First-principles data

| Formula | Symmetry | System | Method | Remark | Result |
|---|---|---|---|---|---|
| cubic NbIrCu₄ | F4̄3m, #216 | - | r2SCAN | - | DOS within ~0.4 eV of E_F 0.322 states/eV per atom |
| monoclinic Pb₂SeTe | Pm, #6 | As-on-Te substitution (As(Te)) (site 2 of 3), site fraction 1/6 | PET-OMat-S (machine-learned potential) | - | energy of substitution 1.11 eV |
| monoclinic Hf₄Zr₃N₈ | C2/m, #12 | neutral missing N atom (v(N)) (next to 2 Hf and 3 Zr), calculated in a cell of 30 atoms | GAM | - | DOS within ~0.4 eV of E_F 0.239 states/eV per atom |
| orthorhombic TiTaCo₄Pt₂ | Pmm2, #25 | neutral missing Co atom (v(Co)) (site 4 of 4), 32-atom supercell, elemental reference states | r2SCAN+rVV10 | doubtful | formation enthalpy 1.64 eV |
| monoclinic VNi₂Te₃ | P2₁/m, #11 | neutral vanadium self-interstitial, calculated in a cell of 24 atoms | rVV10 | - | DOS within ~0.4 eV of E_F 0.696 states/eV per atom; DOS spin polarization near E_F 12.75 %; net magnetic moment of the simulation cell (spin only) 1.52 μB; maximum atom-resolved spin moment 1.049 μB |
| Mg3Ru2PtSn3 | P-62m | (10-10) surface, 6.5 Å film | r2SCAN+SOC | doubtful | DOS within ~0.2 eV of E_F 0.610 states/eV per atom |
| Y3Pt4Ge4 | C2/m | neutral Ge vacancy (3-fold site), 33-atom cell, from the pure elements | SevenNet-0 (machine-learned potential) | - | formation enthalpy 1.43 eV |
| orthorhombic La₅Ga₂(100) surface | Ibam, #72 | slab thickness = 7.9 Å | HSE12s | - | calculated bandgap energy 0.00 eV |
| orthorhombic zirconium(IV) pyrophosphate (ZrP₂O₇) | Pnnm, #58 | - | LDA | - | calculated bandgap energy 4.22 eV |
| rhombohedral Ba₂Pd₆GaAs(101̄0) surface | R3̄m, #166 | slab thickness = 7.6 Å | HSE06 | doubtful: it includes the strain energy of another functional's geometry | surface energy σ 0.89 J/m2 |
| K3GaH6 | Fm-3m | - | PBEsol+D3(BJ) | - | cell volume per atom 14.3 Å³/atom |
| hexagonal Mn₆Ga₅ | P6₃/mmc, #194 | neutral missing Ga atom (v(Ga)) (next to 2 Ga and 6 Mn), calculated in a cell of 44 atoms | r2SCAN+rVV10 | doubtful | net magnetic moment of the simulation cell (spin only) 83.08 μB |
| V3B2 | P4/mbm | Au substituting for V (12-fold site), 1 in 18 | LDA (VWN) | - | DOS within ~0.4 eV of E_F 0.451 states/eV per atom |
| ScRuPtSn | I-4m2 | (100) surface, 4.3 Å film | HISS | - | E_vac − E_F 3.58 eV |
| cubic PbTe₂ | Pa3̄, #205 | neutral missing Te atom (v(Te)), 24-atom supercell, Pb-rich conditions | HSE06 | doubtful: it includes the strain energy of another functional's geometry | formation enthalpy 0.48 eV |
| monoclinic Ba₂GeBi₂(010) surface | C2/m, #12 | slab thickness = 6.9 Å | PET-OMAD-S+D3(BJ) (machine-learned potential) | - | surface energy σ 0.75 J/m2 |
| orthorhombic Ag₂ZnF₅(001) surface | Cmcm, #63 | slab thickness = 10.6 Å | SOGGA | - | DOS within ~0.2 eV of E_F 0.658 states/eV per atom |
| rhombohedral GeAs₂Te₄ | R3̄m, #166 | - | SCAN+rVV10 | - | calculated largest gap near E_F 0.284 eV; calculated energy separation between the highest filled and lowest empty states 0.284 eV |
| tetragonal HfZr₂Ga₂(100) surface | P4/mbm, #127 | slab thickness = 7.2 Å | v2-sregTM | - | DOS within ~0.2 eV of E_F 1.400 states/eV per atom |
| A15 Nb3Ge | Pm-3n | Mg substituting for Nb, 4.17% Mg | r2SCAN | - | DOS within ~0.4 eV of E_F 0.864 states/eV per atom |
| monoclinic Tl₂PdHgCl₆(010) surface | C2/m, #12 | slab thickness = 10.2 Å | HSE12s | - | calculated minimum vertical band gap 3.187 eV |
| CsAu3Se2 | C2/m | - | r2SCAN | - | modulus of rigidity (Hill average) 5.29 GPa; Hill Young's modulus E_H 13.92 GPa; ν (Hill average) 0.315; longitudinal wave velocity of the polycrystalline aggregate 1.590 km/s; transverse elastic wave velocity in the polycrystal 0.827 km/s; Debye temperature (elastic) 87.21 K |
| OsHBr2Cl4 | C2/m | - | HSE06+D3 | - | mean shortest distance from Br to any other atom 1.696 Å; mean shortest distance from Cl to any other atom 2.270 Å |
| tetragonal CuZn₂GaTe₄ | I4̄2m, #121 | As-on-Te substitution (As(Te)), site fraction 1/20 | PBEsol+D3(BJ) | doubtful: it includes the strain energy of another functional's geometry | energy of substitution 0.67 eV |
| tetragonal LaMnRuP₂(100) surface | I4̄m2, #119 | slab thickness = 8.0 Å | PBEsol | - | magnetic moment 0.25 μB per atom |
| Ta3Mo | P-1 | neutral Mo vacancy, 32-atom cell | AM05 | - | DOS within ~0.4 eV of E_F 1.073 states/eV per atom |
| Cr₂Rh₅ | - | (001) surface slab, t_film ≈ 10 Å, surface ∥ parent {11-23}_hex, Au replacing the outermost Rh | rev-vdW-DF2 | doubtful | E_vac − E_F 4.89 eV |
| tetragonal CaY₂AlO | P4/mmm, #123 | neutral missing Ca atom (v(Ca)), 30-atom supercell, elemental reference states | SevenNet-0 (machine-learned potential) | - | formation enthalpy 0.90 eV |
| orthorhombic Ca₂GeP₂ | Cmc2₁, #36 | - | r2SCAN | - | a 3.816 Å; b 19.00 Å; length of lattice vector c 6.204 Å |
| rhombohedral CaCu₂Si | R3̄m, #166 | - | r2SCAN | - | E_f -0.33 eV atom⁻¹ |
| orthorhombic Sc₄SbTe₃ | Cmmm, #65 | - | mBEEF | - | DOS within ~0.4 eV of E_F 0.679 states/eV per atom |
| tetragonal RhPt₂CuNi₄ | I4/mmm, #139 | - | MACE-MPA-0 (machine-learned potential) | - | cell volume per atom 12.8 Å³/atom |